{"formula": "orthorhombic GaB2As3", "sg": "Imm2", "xc": "MACE-MPA-0 (machine-learned potential)", "enthalpy of formation [eV per atom]": 0.05}
{"formula": "La2FeNiO6", "sg": "R-3", "xc": "mBEEF", "density of states within about 0.2 eV of the Fermi energy [states/eV per atom]": 0.478, "spin polarization P close to the Fermi level [%]": -100, "largest on-site spin moment [μ_B]": 1.953}
{"formula": "hexagonal La3NiAl5", "sg": "P-62m", "xc": "SCAN", "density of states within about 0.2 eV of the Fermi energy [states/eV per atom]": 0.601}
{"formula": "hexagonal SrCdOSe", "sg": "P63mc", "case": "on the lattice of BaCdOSe", "xc": "PBEsol", "lowest Γ-point phonon frequency excluding acoustic modes (imaginary reported as negative) [cm^-1]": 32.18}
{"formula": "RhClIBr", "sg": "C2", "xc": "r2SCAN+D3(BJ)", "enthalpy of formation [eV per atom]": -0.76}
{"formula": "tetragonal Sr2TiRuO6", "sg": "I4/m", "case": "at 20 GPa", "xc": "r2SCAN", "cell volume per atom [Å³/atom]": 11.0}
{"formula": "La2In3Sn", "sg": "Cm", "xc": "PBEsol", "density of states within about 0.2 eV of the Fermi energy [states/eV per atom]": 0.633, "Voigt–Reuss–Hill shear modulus [GPa]": 33.08, "VRH Young's modulus [GPa]": 83.85, "Drude ħω_p (rms average over x, y and z) [eV]": 2.625, "orientationally averaged ρλ figure of merit [10⁻¹⁶ Ω m²]": 29.68, "ν (Hill average)": 0.267}
{"formula": "cubic LaZr3N4", "sg": "Pm-3m", "xc": "PET-OMAD-S (machine-learned potential)", "cell volume per atom [Å³/atom]": 13.3}